[r²SCAN with semicore states] amorphous InGaO_x (In/Ga = 1/2), In atom (bonded to 5 O at 2.11 to 2.34 Å), non-defective cell, melt-quench realization 6 (remark: such values missed their lab check, which had only other elements; a learned potential made the glass): quadrupole coupling C_Q of ¹¹⁵In = 241 MHz
[r²SCAN ΔSCF on r²SCAN+rVV10 geometries] clean Ir(111) surface, surface Ir atom (bonded to 9 Ir, and to C of the adsorbate; 0.2 Å above the adsorbate-free surface's top heavy atom) beside the adsorbed product of the step W(CO)6 → W(CO)5* + CO*, coverage 0.98 × 10¹⁴ cm⁻² (remark: its lab check passed, but had no case like this; the product may have lower forms): core-level Ir 4f7/2 binding energy (from the Fermi level, calibrated to one measured line) = 61.05 eV, core-level Ir 4f7/2 binding-energy shift (relative to the substrate's own line) = 0.24 eV, initial-state part of the Ir 4f7/2 shift (relative to the substrate's own line) = -0.10 eV, final-state (screening) part of the Ir 4f7/2 shift (relative to the substrate's own line) = 0.34 eV
[LAK on r²SCAN geometries] α-Ga2O3 (R-3c) with F on 2.08% of the O sites (1.3×10²¹ cm⁻³), periodic array of neutral dopants, at the undoped r2SCAN lattice, no spin-orbit coupling (remark: not checked against measurements): shift of the valence band edge on doping (aligned at the host's cores) = -0.041 eV, spectral weight kept by the valence band edge = 95 %, share of the valence band edge on F = 0.1 %, shift of the conduction band edge on doping (aligned at the host's cores) = -0.107 eV, spectral weight kept by the conduction band edge = 99 %, share of the conduction band edge on F = 0.5 %
[r²SCAN+rVV10] Si2Cl6/m-HfO2(001) (clean surface), undissociated, 0.95 molecules/nm² (remark: not checked against measurements; the surface is metastable, as it has a lower form; at best metastable, as a reacted form is lower in r2SCAN+rVV10): adsorption energy (negative if bound) = -3.06 eV
[DD-PBE0 on HSE06 geometries] HZO in #7, S_O defect, polar orthorhombic phase, Hf and Zr in alternate (001) planes, charge -1, spin 1/2, on the O site with 1 Hf and 2 Zr at a mean 2.11 Å, about C1 symmetry, nucleus: Hf with 7 O at 2.03 to 2.27 Å, 3.42 Å from the atom with the most spin (remark: hardly checked against measurements for such a metal; the isotropic part lacks core polarization): isotropic ¹⁷⁷Hf hyperfine coupling a = 7.69 MHz, axial ¹⁷⁷Hf hyperfine coupling b (A∥ = a + 2b) = -0.40 MHz
[r2SCAN] amorphous Ga-Zn oxide (Ga:Zn = 2:1), O atom (bonded to 2 Ga and 1 Zn; 3.51 Å from the defect) at interstitial H (charge -1; as a hydroxyl; nearest metals Ga at 2.5 Å, Ga at 2.5 Å, Ga at 2.6 Å, Ga at 3.0 Å and Ga at 3.1 Å) (remark: not checked against measurements; a learned potential made the glass; metals trap two of the electrons; includes a lasting rearrangement of the glass; without the cell's charged background, about 0.2 eV higher per unit of positive charge; with the core hole its sign may differ): initial-state O 1s binding-energy shift (relative to its element's mean in the defect-free film) = -0.06 eV, initial-state O 1s binding-energy shift (relative to the same atom without the defect) = 0.19 eV
[rev-vdW-DF2] α-cristobalite SiO2(101) surface with 4.9 single silanol groups per nm², band of the antisymmetric Hf-N stretch of N bonded to two C and Hf (mixed with the rock of CH3 bonded to N; symmetric N-C stretch of CH3 bonded to N; one mode per cell) at the reacting site after the step Zn-O-H* + Hf(NMe2)4 → Zn-O-Hf(NMe2)3* + HNMe2 (earlier: ZnMe2 binds at O-H and loses Me as CH4, then H2O replaces the grafted group's Me with OH, releasing CH4), simulation cell of 1.6 nm² (remark: not checked against measurements; the product may have lower forms): infrared intensity (per cell, field normal to the surface) = 2.3 km/mol
[r²SCAN with semicore states] amorphous In-Ga-Zn oxide (In:Ga:Zn = 3:2:1), O atom (bonded to 1 In, 2 Ga and 1 Zn at 1.85 to 2.52 Å), defect-free, quenched sample 3 (remark: such values missed their lab check; a learned potential made the glass): quadrupole coupling C_Q of ¹⁷O = 3.78 MHz
[r²SCAN molecular dynamics] rearranged a-Si3N4 slab with NH2 and NH species, one impact of a neutral 35 eV Ar atom, normal incidence, impact line 1.12 Å from a N atom 4.2 Å below the top and 0.41 Å from a Si atom 5.2 Å below the top, slab at 0 K (remark: not checked against measurements; a longer run might end differently; one trajectory, not a mean; a learned potential made the glass): number of the slab's bonds left broken = 0.00
[r²SCAN+rVV10] Si4O5N2 (amorphous), reaction Si-O + HBr → Si-Br + H-O of one molecule with one Si-O bond, at one 1.64 Å bond picked for a low transition state and for a low product, with the attacked Si bonded to 3 O and 1 N, and the leaving O to 2 Si at an angle of 94° to the bond, in the product (remark: a learned potential made the glass): Bader charge of the attacked Si = 3.07 e, Bader charge of the leaving O = -1.50 e, Bader charge of the molecule's Br = -0.67 e, Bader charge of the transferred H = 0.68 e
[RPBE//rev-vdW-DF2] the reaction Co(iPr-dad)2(g) + 2 SiH4(g) → CoSi2(s) + 4 CH3CCH(g) + 4 HCN(g) + 10 H2(g), iPr-dad: 1,4-diisopropyl-1,4-diazabutadiene (remark: this method missed its lab check, putting depositions too far uphill): electronic reaction energy = 11.80 eV, reaction free energy with each gas at 1 bar (200 °C) = -0.75 eV, reaction free energy with each gas at 1 bar (300 °C) = -2.93 eV, reaction free energy with each gas at 1 bar (400 °C) = -5.13 eV
[r²SCAN+rVV10] a shorted capacitor of tetragonal (P4mm) PbTiO3 (001) between Rh(001) electrodes, 16 cation planes thick, ending in TiO2 below and PbO above, fcc Rh strained to fit the film, abrupt single-domain model, polarized away from the top interface, at the interface that the polarization points away from (remark: not checked against measurements): distance from the film's outermost cations to the electrode's first plane = 2.52 Å, buckling of the electrode's first plane = 0.27 Å, Bader charge of the nearer half of the electrode = 1.08 e/nm², mean Bader charge of the film's outermost O = -1.14 e, greatest height of the film's O beyond its outermost cations = 0.38 Å
[r2SCAN] cubic molybdenum in #229, pair of hydrogen interstitials, 108 atoms in the defect-free supercell (remark: not checked against measurements; only an order of magnitude, with no vibrational entropy): log10 of the equilibrium pairing constant (the pairs' concentration over the product of the lone atoms', all per host atom, in dilute solution at 100 °C) = 0.2, log10 of the equilibrium pairing constant (the pairs' concentration over the product of the lone atoms', all per host atom, in dilute solution at 400 °C) = 0.2
[r²SCAN+rVV10] 8-formula-unit SrTiO3 perovskite supercell with 1 C substituted for Ti, stress-free, space group P1, pseudocubic axes a ≤ b ≤ c (remark: this method missed its lab check; the cell is polar, so this may be a frozen ferroelectric's response; omits the quantum motion that keeps real SrTiO3 non-polar): soft-mode share of the ionic permittivity along a = 0.20
[r²SCAN+rVV10 on rev-vdW-DF2 geometries] bare Cu(100) surface, ordered monolayer of the carboxylic acid C13H10O2 (R-COOH → RCOO* + ½ H2, R = biphenyl-4-yl), molecules packed at 5.26 per nm², 2 to a cell (remark: not checked against measurements): reaction energy per molecule (from the uncoated surface and the gas, negative if favourable) = -1.85 eV, work function of the uncoated surface = 4.66 eV
[r²SCAN+rVV10] amorphous SiO_x network with stoichiometry x = 1.75 (represented by Si40O70), reaction Si-O + HCl → Si-Cl + H-O of one molecule with one Si-O bond, single typical site: bond length 1.63 Å, Si under attack with 4 O neighbors, departing O with 2 Si neighbors and a bond angle of 137° (remark: barely checked against measurements; the glass is a bond-switching model; probably about 0.2 eV too low, to judge by coupled cluster on molecules): transition-state energy (relative to the free gas and the empty glass) = 1.45 eV, activation barrier (from the molecule's lowest state beside the bond) = 1.71 eV
[LAK on r²SCAN geometries] amorphous GaZnO_x (Ga/Zn = 5/1), 12 Zn atoms, non-defective cell, melt-quench realization 8 (remark: such values missed their lab check; a learned potential made the glass): mean size of the quadrupole coupling C_Q of ⁶⁷Zn (over all) = 18.3 MHz, mean size of the quadrupole coupling C_Q of ⁶⁷Zn (over the 9 bonded to 4 O) = 19.7 MHz, mean size of the quadrupole coupling C_Q of ⁶⁷Zn (over the 3 bonded to 5 O) = 14.2 MHz
[r2SCAN] a-In–Ga–Zn–O with cation ratio In:Ga:Zn = 5:1:6, In atom (bonded to 6 O; 3.38 Å from the defect) at an O vacancy holding one H (charge +1; as H on metal; the missing O was bonded to 2 In and 2 Zn; nearest metals In at 1.8 Å, In at 2.1 Å, Zn at 2.4 Å, Zn at 2.7 Å and Zn at 2.9 Å) (remark: such values missed their lab check, which had only other elements; a learned potential made the glass; includes a lasting rearrangement of the glass; the sign means little, as η is near 1): quadrupole coupling C_Q of ¹¹⁵In = -111 MHz, field-gradient asymmetry η = 0.90
[TASK on r²SCAN geometries] Be-doped 3C-SiC (F-43m) with 3.12% of the Si sites substituted (1.5×10²¹ cm⁻³), non-SOC calculation, ordered array of charge-neutral dopants, undoped r2SCAN cell parameters, dopant point group 3m (remark: not checked against measurements; another form is close in energy, and other methods may prefer it; its carriers are neither clearly free nor bound; the valence band edge is ill-defined): shift on doping of the fourth-lowest level into which the valence band edge splits (minority spin) = 0.867 eV, spectral weight of the fourth-lowest level into which the valence band edge splits (minority spin) = 12 %
[r2SCAN] a-In–Ga–Zn–O with cation ratio In:Ga:Zn = 4:2:3, O atom (bonded to 1 In, 1 Ga and 1 Zn; to 2 In, 1 Ga and 1 Zn without the defect; 2.59 Å from the defect) at an O vacancy (charge +2; the missing O was bonded to 4 In; nearest metals In at 2.3 Å, In at 2.5 Å, In at 2.6 Å, Zn at 3.2 Å and In at 3.4 Å) (remark: such values missed their lab check; a learned potential made the glass; the sign means little, as η is near 1): quadrupole coupling C_Q of ¹⁷O = 4.13 MHz, field-gradient asymmetry η = 0.94
[ωB97M-V/SMD//B3LYP-D4] oxidation by H2O2(aq) combined with F⁻ of the germanium-silicon bond in the Ge(SiH3)3-SiH3 cluster used to model SiGe, stepwise oxidation by 1 molar preassociated etchant with 3 added explicit waters (remark: this method missed its lab check): electronic energy of the reactant complex relative to the separated reactants = -22.0 kJ/mol, electronic energy of the first transition state relative to the separated reactants (Si-F forms) = 2.8 kJ/mol, electronic energy of the intermediate relative to the separated reactants (with the bond whole) = -25.0 kJ/mol, electronic energy of the second transition state relative to the separated reactants (Ge-O forms, Si-O forms, Ge-Si breaks and O-O breaks) = 45.3 kJ/mol, electronic energy of the product complex relative to the separated reactants = -425.9 kJ/mol
[HSE06 ΔSCF on r²SCAN+rVV10 geometries] (OH + H)/Si0.5Ge0.5(100) (Si–OH and Ge–H on each dimer, alternate sides of the row), O atom (in C5H2F6O2; bonded to H and C; donating an H bond to O) of reacted hexafluoroacetylacetone (enol) (inserted into a surface Ge-Si bond), coverage 0.82 × 10¹⁴ cm⁻² (remark: not checked against measurements; one random arrangement of the alloy; other products may be lower): core-level O 1s binding-energy shift (relative to O bonded to H and C in gaseous Hhfac) = -2.63 eV
[r²SCAN+rVV10] short-circuited metal-ferroelectric-metal capacitor with (001)-oriented Pca21 ZrO2 and CoAl(110) electrodes, 8 cation planes thick, CsCl-type CoAl strained to fit the film, abrupt single-domain model, polarization counted from cubic fluorite, polarized from bottom to top, with one O moved from the film's outermost layer into the electrode at the bottom interface, one per 80 Å², neutral cell, planes counted from the interface that the polarization points away from (remark: not checked against measurements; the electrode is strained by up to 6.5%): density of states at the Fermi level in cation plane 1 = 0.052 per eV per cation, density of states at the Fermi level in cation plane 2 = 0.0032 per eV per cation, density of states at the Fermi level in cation plane 3 = 0.00018 per eV per cation, density of states at the Fermi level in cation plane 4 = 1.5e-05 per eV per cation, density of states at the Fermi level in cation plane 5 = 2.6e-05 per eV per cation, density of states at the Fermi level in cation plane 6 = 0.00038 per eV per cation
[PBEsol] cubic rhodium metal in #225, chlorine atoms randomly occupying rhodium lattice sites, 2.9 for every 100 atomic sites of the perfect crystal: root-mean-square displacement of the atoms from their lattice sites = 0.09 Å, largest principal strain against the perfect crystal at equal volume (in any cell, uncertain by up to 2 points) = 0.1 %
[HSE06] h-boron nitride in #194, (C_B + V_N) complex, at the measured lattice, charge +1, spin 1/2, about C2v symmetry, nucleus: N with 3 B at 1.42 to 1.45 Å, 4.03 Å from the atom with the most spin, mean of 2 alike: net p spin on the atom (in its PAW sphere) = 0.013 electrons
[LDA] rutile-structured TiO2 with Ti-site co-substitution of 1 Be and 1 W per 16-f.u. supercell, minimum-energy configuration among those examined, no residual stress, sp. gr. P1, rutile parent-cell axes (a ≤ b) (remark: not checked against measurements; the rutile cell is partly reconstructed; the rutile cell can't hold a distortion that may lower it; undoped rutile TiO2 comes out much too soft; includes local shifts around the defects): mean polar displacement of Ti along a = 0.018 Å, mean polar displacement of Ti along b = 0.018 Å, mean polar displacement of Ti along c = 0.005 Å
[r2SCAN] a-In–Ga–Zn–O with cation ratio In:Ga:Zn = 10:1:1, O atom (bonded to 2 In and 1 Ga; 2.99 Å from the defect) at interstitial H (charge -1; as a hydroxyl; nearest metals In at 2.4 Å, In at 2.5 Å, In at 2.7 Å, In at 2.9 Å and Ga at 3.2 Å) (remark: such values missed their lab check; a learned potential made the glass; it may ionize in a larger cell; metals trap two of the electrons, and in HSE06 such forms are almost never as stable as charge +1; includes a lasting rearrangement of the glass): quadrupole coupling C_Q of ¹⁷O = 4.92 MHz, field-gradient asymmetry η = 0.87
[r2SCAN] a-In–Ga–Zn–O with cation ratio In:Ga:Zn = 4:1:1, O atom (bonded to 3 In and 1 Ga; 3.70 Å from the defect) at interstitial H (charge +1; as a hydroxyl; nearest metals In at 2.4 Å, In at 2.6 Å, In at 2.7 Å, Ga at 2.8 Å and Ga at 2.8 Å) (remark: not checked against measurements; a learned potential made the glass; includes a lasting rearrangement of the glass; without the cell's charged background, about 0.2 eV higher per unit of positive charge; with the core hole its sign may differ): initial-state O 1s binding-energy shift (relative to its element's mean in the defect-free film) = 0.06 eV, initial-state O 1s binding-energy shift (relative to the same atom without the defect) = -0.19 eV
[r2SCAN] P substituting for Cu at the Σ5 (310)[001] symmetric tilt grain boundary in θ-CuAl2, solute coverage 1.1 atoms/nm² (remark: not checked against measurements; may include another fault beside the boundary): segregation energy from the same sort of site in bulk CuAl2 (negative if bound) (most stable site) = -0.46 eV
[r²SCAN+rVV10] clean InP(110), surface In atom (bonded to 3 P, and to S of the adsorbate; 0.2 Å below the adsorbate-free surface's top heavy atom) beside the adsorbed product of the step H2S → SH* + H* (H2S dissociates at a bond to H), coverage 0.68 × 10¹⁴ cm⁻² (remark: the product may have lower forms): shortest bond length In-P = 2.53 Å, longest bond length In-P = 2.65 Å, bond length In-S (to the adsorbate) = 2.43 Å
[ωB97M-V/SMD//B3LYP-D4] aqueous cleavage of the Sn-O bond of Sn(CH3)2(OH)-OSn(OH)2CH3 (a cluster model of a tin-oxo resist) by F⁻, 3 additional explicit H₂O, etchant at 1 mol L⁻¹, path starting with binding of the new group at the metal center (remark: this method missed its lab check; includes the metal's uptake of water; the metal may hold too few waters; forms with a further bridge, which can be much lower, were left out): electronic energy of the reactant complex relative to the separated reactants = -73.1 kJ/mol, electronic energy of the first transition state relative to the separated reactants (Sn-F forms and Sn-O breaks) = -60.5 kJ/mol, electronic energy of the intermediate relative to the separated reactants (with the bond whole and a new group other than water on the metal) = -96.5 kJ/mol, electronic energy of the product complex relative to the separated reactants = -78.1 kJ/mol
[PBEsol] Si(001)-2×1 surface with an Ge top layer, clean apart from the reacting site, band of the Si-H stretch of SiH bonded to two Ge and Si (one mode per cell) at the reacting site after the step SiH2* → SiH* + H* (bridging neighbouring atoms of two dimers in one row (Ge and Ge)), simulation cell of 2.4 nm² (remark: not checked against measurements; the product may have lower forms): infrared intensity (per cell, field normal to the surface) = 1.6 km/mol